- AgCuI2 [I-42d]: HSE06 hybrid DFT calculated smallest direct gap 2.41 eV
- orthorhombic LaCrO3: HSE06 hybrid DFT calculated smallest direct gap 4.44 eV, calculated SOC-corrected band gap 4.40 eV [experiment: band gap = 3.21 eV (powder), optical gap = 3.4 eV (orthorhombic, optical measurement)]